DFT results

We ran r²SCAN on In2SrBaAs2 in No. 6 (remark: doubtful: it includes the strain energy of another functional's geometry) and found that its formation energy per atom is -0.87 eV/atom.